Computed values

Within PET-MAD, harmonic, on a structure that the potential relaxed and DFT didn't, Sn3O2 in C2221 is found to have a lowest optical phonon at Γ (negative if imaginary) by a learned potential of -52 cm⁻¹, a highest phonon at Γ without the LO shift by a learned potential of 760 cm⁻¹, a lowest phonon among the waves that double the cell (negative if imaginary) by a learned potential of -52 cm⁻¹, a most imaginary phonon (negative, or 0 if there is none) by a learned potential of -52 cm⁻¹ and a top of the phonon spectrum by a learned potential of 772 cm⁻¹.

Within r2SCAN+rVV10, monoclinic manganese zirconium sulfide Mn3ZrS5 in C2/m is found to have a largest atomic moment of 4.24 μB, a magnetisation of 0.00 T and a lead of parallel spins over the best other order of -78 meV per magnetic atom.

LaMn2SnBi5 in R3m was studied in r2SCAN+rVV10 (remark: the magnetic order is undecided), where its largest atomic moment equals 4.10 μB, its magnetisation equals 0.16 T, its size of the spin polarisation at Fermi level equals 18 % and its lead of parallel spins over the best other order equals -45 meV per magnetic atom.

orthorhombic Y-Fe-Co-Pb compound Y12FeCo4Pb(011) in Immm was studied in r2SCAN, where its work function equals 3.2 eV.

tetragonal Ti2VCN2 in I4/mmm (without spin polarization) was studied in r2SCAN, where its energy of formation equals -1.5 eV/atom.

CaZn2O3 in Cmc21 was studied in r2SCAN, where its energy of formation equals -2.1 eV/atom.

Within r2SCAN, monoclinic lanthanum magnesium nitride LaMg3N3 in Pc is found to have a net moment of 0.0 μB/atom.

Within r2SCAN, NbInSn in Fddd is found to have an energy of formation of -0.1 eV/atom.